| compound | space group | case | functional | remark | result |
|---|---|---|---|---|---|
| hydroxylated (1̄11) surface of monoclinic HfO₂ with 2.3 terminal OH/nm² and 2.3 bridging OH/nm² | - | band of the bend of OH bonded to two Hf (the lower in wavenumber of 2 such; one mode per cell) at the reacting site before the step O-H* + ZnEt2 → O-ZnEt* + C2H6, simulation cell of 1.3 nm² | PBEsol | such values missed their lab check in r2SCAN+rVV10 | ω_harm 1022 cm⁻¹ |
| α-cristobalite SiO2(101) with 4.9 single silanols per nm² | - | band of the bend of OH bonded to Si (mixed with the Si-O stretch of OH bonded to Si; motion of the slab's own bonds; 4 modes per cell) at the reacting site before the step O-H* + SiMe2(NMe2)2 → O-SiMe2(NMe2)* + HNMe2, 1.6 nm² cell | r²SCAN+rVV10 | such values missed their lab check in r2SCAN+rVV10 | intensity-weighted centroid of the harmonic frequencies 959 cm⁻¹; harmonic frequency with H replaced by D 733 cm⁻¹ |
| α-Al₂O₃ | R3̄c | O–C defect pair (Oᵢ–C_Al), charge +1, C1 symmetry, local vibrational mode: the highest of 4, mainly a stretch of O-C | HSE06 at r²SCAN's lattice | its lab check passed, but had no case like this | harmonic vibrational wavenumber 1185 cm⁻¹ |
| bare p(2x2) Si(100) slab with buckled Si–Si dimers | - | band of the symmetric C-H stretch of CH3 bonded to N (the lower in wavenumber of 2 such; 3 modes per cell) at the reacting site after the step Hf(NEtMe)4 → Hf(NEtMe)3* + NEtMe*, simulation cell of 1.2 nm² | rev-vdW-DF2 | the product may have lower forms | intensity-weighted centroid of the harmonic frequencies 2856 cm⁻¹ |
| otherwise clean GaN(10-10) | - | band of the bend of NH bonded to three Ga (2 modes per cell) at the reacting site before the step H* + H* → H2(g) (at two bonded surface atoms (Ga-H and N-H)), 1.3 nm² cell | r²SCAN+rVV10 | - | intensity-weighted centroid of the harmonic frequencies 943 cm⁻¹; harmonic frequency with H replaced by D 733 cm⁻¹ |
| 4H-CSi | - | C–B defect pair (Cᵢ–B_Si), 4H polytype, charge -1, Cs symmetry, local vibrational mode: the 2nd highest of 3 | PBEsol at r²SCAN's lattice | - | harmonic vibrational wavenumber 1054 cm⁻¹ |
| Si2N2O | Cmc21 | interstitial H next to interstitial H, charge 0, Cs symmetry, local vibrational mode: the only one, mainly a stretch of H-H | r²SCAN | - | harmonic vibrational wavenumber 4486 cm⁻¹; wavenumber ν̃ in the harmonic approximation for ²H on both H sites of the defect 3173 cm⁻¹ |
| gaseous H2NO⁻ | - | singlet, anion of: aminoxyl radical | ωB97X-D3(BJ) | - | harmonic wavenumber of normal mode 1 of 6 in order of increasing frequency 910 cm⁻¹; harmonic wavenumber of normal mode 2 of 6 in order of increasing frequency 1143 cm⁻¹; harmonic wavenumber of normal mode 3 of 6 in order of increasing frequency 1232 cm⁻¹; harmonic wavenumber of normal mode 4 of 6 in order of increasing frequency 1597 cm⁻¹; harmonic wavenumber of normal mode 5 of 6 in order of increasing frequency 3214 cm⁻¹; harmonic wavenumber of normal mode 6 of 6 in order of increasing frequency 3285 cm⁻¹ |
| (2×1)-reconstructed Ge(100) surface with each dimer capped by one OH and one H and all OH on the same side of the row | - | band of the Ge-O stretch of OH bonded to Ge (one mode per cell) at the reacting site before the step O-H* + MoO2Cl2 → O-MoO2Cl* + HCl, simulation cell of 1.3 nm² | PBEsol | - | ω_harm 629 cm⁻¹ |
| bare β-Si3N4(0001) | - | band of the wag of CH2 bonded to C and N (2 modes per cell) at the reacting site after the step Hf(NEtMe)4 → Hf(NEtMe)3* + NEtMe*, 1.5 nm² cell | r²SCAN+rVV10 | such values missed their lab check in r2SCAN+rVV10; the product may have lower forms | intensity-weighted centroid of the harmonic frequencies 1379 cm⁻¹ |
| m-O₂Zr | - | Si–C defect pair (Si_Zr–C_O), charge +2, at a 3-fold site of O, C1 symmetry, local vibrational mode: the highest of 2 | HSE06 at r²SCAN's lattice | its lab check passed, but had no case like this | harmonic vibrational wavenumber 1056 cm⁻¹ |
| GaInO₄Zn | P2/m | interstitial N, Ga and Zn ordered in rows, charge 0, C1 but nearly Cs symmetry, local vibrational mode: the highest of 2, mainly a stretch of O-N | RPBE at r²SCAN's lattice | its lab check passed, but had no case like this | harmonic vibrational wavenumber 1151 cm⁻¹ |
| hydrogen-terminated Si₀.₅Ge₀.₅(100) (2×1 reconstruction, one hydrogen atom at each end of every dimer) | - | band of the antisymmetric deformation of CH3 bonded to N (11 modes per cell) at the reacting site after the step Si-H* + Hf(NMe2)4 → Si-Hf(NMe2)3* + HNMe2, simulation cell of 1.2 nm² | rev-vdW-DF2 | one random arrangement of the alloy; the product may have lower forms | intensity-weighted centroid of the harmonic frequencies 1433 cm⁻¹ |
| bare Ru(0001) | - | band of the Ru-C stretch of CH bonded to two C and Ru (mixed with the Ru-N stretch of NH bonded to C and Ru; the lower in wavenumber of 2 such; one mode per cell) at the reacting site after the step aniline → NHPh* + H* (aniline dissociates at a bond to H), 1.0 nm² cell | PBEsol | such values missed their lab check in r2SCAN+rVV10; the product may have lower forms | ω_harm 473 cm⁻¹ |
| zinc-blende GaAs | F-43m | S on As's site next to Si on As's site, charge 0, Cs symmetry, local vibrational mode: the highest of 3 | RPBE at r²SCAN's lattice | - | harmonic mode frequency ω (64-site supercell, Brillouin zone sampled at one point) 393 cm⁻¹ |
| cubic In₂O₃ | - | H–Zn defect pair (Hᵢ–Zn_In), charge 0, C1 symmetry, local vibrational mode: the highest of 3, mainly a stretch of O-H | RPBE at r²SCAN's lattice | rough, as the stretch pulls hard on its neighbours | harmonic vibrational wavenumber 2713 cm⁻¹ |
| gaseous Sn(SH)⁺ | - | singlet, cation of: (sulfanyl)tin | ωB97X-D3(BJ) | - | harmonic wavenumber of normal mode 1 of 3 in order of increasing frequency 416 cm⁻¹; harmonic wavenumber of normal mode 2 of 3 in order of increasing frequency 570 cm⁻¹; harmonic wavenumber of normal mode 3 of 3 in order of increasing frequency 2682 cm⁻¹ |
| gaseous AsF2Br⁻ | - | doublet, anion of: bromodifluoroarsine | ωB97X-D3(BJ) | - | harmonic wavenumber of normal mode 1 of 6 in order of increasing frequency 65 cm⁻¹; harmonic wavenumber of normal mode 2 of 6 in order of increasing frequency 103 cm⁻¹; harmonic wavenumber of normal mode 3 of 6 in order of increasing frequency 144 cm⁻¹; harmonic wavenumber of normal mode 4 of 6 in order of increasing frequency 287 cm⁻¹; harmonic wavenumber of normal mode 5 of 6 in order of increasing frequency 507 cm⁻¹; harmonic wavenumber of normal mode 6 of 6 in order of increasing frequency 657 cm⁻¹ |
| gaseous Ag(N2)⁻ | - | singlet, anion of: (dinitrogen)silver | ωB97X-D3(BJ) | - | harmonic wavenumber of normal mode 1 of 3 in order of increasing frequency 23 cm⁻¹; harmonic wavenumber of normal mode 2 of 3 in order of increasing frequency 62 cm⁻¹; harmonic wavenumber of normal mode 3 of 3 in order of increasing frequency 2495 cm⁻¹ |
| gaseous SiFCl2⁺ | - | singlet, cation of: dichlorofluorosilyl radical | ωB97X-D3(BJ) | - | harmonic wavenumber of normal mode 1 of 6 in order of increasing frequency 193 cm⁻¹; harmonic wavenumber of normal mode 2 of 6 in order of increasing frequency 264 cm⁻¹; harmonic wavenumber of normal mode 3 of 6 in order of increasing frequency 281 cm⁻¹; harmonic wavenumber of normal mode 4 of 6 in order of increasing frequency 543 cm⁻¹; harmonic wavenumber of normal mode 5 of 6 in order of increasing frequency 807 cm⁻¹; harmonic wavenumber of normal mode 6 of 6 in order of increasing frequency 1072 cm⁻¹ |
| wurtzite AlN | P63mc | interstitial O, charge -2, C3v symmetry, further mode above the host's phonon bands: the 3rd highest of 3, largest on an N with 4 Al as neighbours | r²SCAN | - | harmonic vibrational wavenumber 928 cm⁻¹ |
| gaseous MoOS⁻ | - | quartet, anion of: oxosulfidomolybdenum | ωB97X-D3(BJ) | - | harmonic wavenumber of normal mode 1 of 3 in order of increasing frequency 180 cm⁻¹; harmonic wavenumber of normal mode 2 of 3 in order of increasing frequency 502 cm⁻¹; harmonic wavenumber of normal mode 3 of 3 in order of increasing frequency 950 cm⁻¹ |
| ordered Hf₀.₅Zr₀.₅O₂ | Pc | H–Ta defect pair (Hᵢ–Ta_Hf), polar orthorhombic phase, Hf and Zr in alternate (001) planes, charge 0, C1 symmetry, local vibrational mode: the 2nd highest of 3 | RPBE at r²SCAN's lattice | - | harmonic vibrational wavenumber 1254 cm⁻¹ |